rearranged, initially bare β-Ga$_2$O$_3$(010) with 0.7 O/nm² each replaced by 2 F, reaction O(surface) + 2 HF(g) → 2 F(surface) + H2O(g), 1.37 nm² cell | HSE06//r2SCAN+rVV10 (remark: not checked against measurements; a rebuilt layer, which a real surface needn't reach) | coverage-averaged reaction energy, 0 → this coverage -2.22 eV